Calculated properties

1. perovskite BaZrO3:Al,Nb (1 Al_Zr + 1 Nb_Zr per 8 f.u.), lowest arrangement found, stress-free, space group Pm-3m: r2SCAN+rVV10 (remark: not checked against measurements) mean bond distance around Nb 2.004 angstrom, d_min of Nb bonds 2.004 angstrom, effective number of nearest neighbors around Nb 6, maximum niobium offset with respect to its site in the ideal structure 0.00 angstrom, maximum oxygen offset with respect to its site in the ideal structure 0.07 angstrom